First-principles data

Q: What does LAK on r2SCAN geometries give for a Zn atom (bonded to 5 O; 3.25 Å from the defect) at interstitial H (charge +1; as a hydroxyl; nearest metals Zn at 2.4 Å, Zn at 2.4 Å, Zn at 2.6 Å, Zn at 2.8 Å and Zn at 2.8 Å) in amorphous GaZnO_x (Ga/Zn = 1/5) (remark: such values missed their lab check; a learned potential made the glass; includes a lasting rearrangement of the glass)?
A: The ⁶⁷Zn quadrupole coupling C_Q (eQV_zz/h) is -17.6 MHz.